Calculated properties

| Compound | Symmetry | Theory | Result |
|---|---|---|---|
| TiCuTlCs2Te4 | P212121, No. 19 | DFT-r2SCAN | volume 38.4 Å³ per atom |
| Ba6SrBi3F8 | P4/mmm | r2SCAN+rVV10 | ΔE_f -3.18 eV/atom |